Simulation summary

## AlInMnSe4 [I-4], at 300 K
r2SCAN+rVV10 results
lattice thermal conductivity κ_L of an individual 100 nm crystallite along the a axis: 2.3 W/mK
lattice contribution to the thermal conductivity along b within one grain of size 100 nm: 2.3 W/mK
lattice thermal conductivity along the c axis within a single 100 nm grain: 3.5 W/mK

## ZrPbSr2O6 [P21/c], at 300 K
r²SCAN results
lattice thermal conductivity κ_L of an individual 100 nm crystallite along the a axis: 2.8 W/mK
lattice contribution to the thermal conductivity along b within one grain of size 100 nm: 2.6 W/mK
lattice thermal conductivity along the c axis within a single 100 nm grain: 2.8 W/mK